O-vacancy defect near the interface of an amorphous HfO2 film on amorphous In3GaZn2O8, 6.4 Å into the amorphous In3GaZn2O8 from interface 1, at a site bonded to 1 Ga + 2 In + 1 Zn by HISS (remark: one site in one model; a metastable level in HSE06; the glass itself may hold the carrier; not converged with the cell's size; the same calculation in HSE06 missed its lab check) => transition level above valence band of amorphous In3GaZn2O8 (+1/0) 2.44 eV
dipolar dissociation (DD) channel e⁻ + AsO(OH)2 → O⁻ + [As(OH)2]⁺ + e⁻ (gas phase) by CCSD(T)//ωB97X-D3(BJ) (remark: not checked against measurements) => thermochemical threshold energy at 0 K 9.72 eV
aqueous cleavage of the Al-O bond of [Al(OH)(H2O)4-OH2]²⁺ by water, 3 further explicit waters, in pure water, water exchange by PBE0-D3(BJ)/SMD//B3LYP-D4 (remark: this method missed its lab check; continuum solvation is poor at so high a charge) => Gibbs energy of the reactant complex relative to the separated reactants (25 °C) -29.6 kJ/mol, Gibbs energy of the transition state relative to the separated reactants (Al-O breaks, 25 °C) 2.6 kJ/mol, Gibbs energy of the product complex relative to the separated reactants (25 °C) -31.2 kJ/mol
methylated amorphous SiO2 (a model of SiOCH), with 2.8 Si-CH3 and 1.4 OH per nm², reaction O-[C3H9Si]* + Ta(NMe2)5 → O-Ta(NMe2)4* + [C3H9Si]NMe2 (Ta(NMe2)5 = pentakis(dimethylamido)tantalum) at a full inhibitor layer of (dimethylamino)trimethylsilane (bound by SiMe3(NMe2) + H* → SiC3H9* + C2H7N; 0.7 per nm²), 1.45 nm² cell, gas at 10 Pa by transition-state theory on r2SCAN+rVV10 (remark: not checked against measurements; a higher saddle may lie on the way; from a constrained structure, not a true saddle; one patch of a glass that a learned potential made; the slab may have a lower form; with estimated vibrations) => log10 of the prefactor of the reaction from the adsorbed state in s⁻¹ (250 °C) 13.8, log10 of the rate constant of the reaction from the adsorbed state in s⁻¹ (250 °C) -11.4